First-principles data

Crystal & Symmetry & System & Method & Remark & Core-level Na 1s binding-energy shift (relative to interstitial Na at charge +1) [eV] \\
\hline
diamond cubic Si & Fd-3m & Pt on Si's site next to interstitial Na, charge +1, atom: Na with 9 Si at 2.50 to 2.79 Å and 1 Pt at 2.68 Å, part of the defect & HSE06 ΔSCF on r2SCAN geometries & such values missed their lab check, which had only other elements; the ground state's spin is unsure; one k-point can split like atoms by about 0.3 eV & -0.33 \\